DFT results

Within r2SCAN+rVV10, calcium- and germanium-codoped wurtzite AlN, with 4.17% and 4.17% of cation sites occupied, respectively (zero stress, one Al$_{44}$Ca$_2$Ge$_2$N$_{48}$ special quasirandom structure (SQS)) is found to have an effective coordination number around Al of 4.0, an average bond length of Al of 1.893 angstrom, an effective coordination number around Ca of 4.0, an average bond length of Ca of 2.216 angstrom, an effective coordination number around Ge of 4.0 and an average bond length of Ge of 1.876 angstrom.